First-principles data

DFT-r2SCAN predicts that Mo segregant at the Ta-terminated Rh(111)/WC-type TaN(0001) coincidence interface (energetically preferred site, 1.00 nm² of interface per solute atom, 16:13 surface cells matched at 13.9°, mismatch strain of 1.5% and 1.5% taken up by TaN) (remark: an idealized interface, with no sites tried inside the TaN) has a shortest Mo-Rh distance from the solute of 2.65 Å, a Bader charge of the Mo solute of 1.05 e and a Voronoi volume of the Mo solute of 13.6 Å³.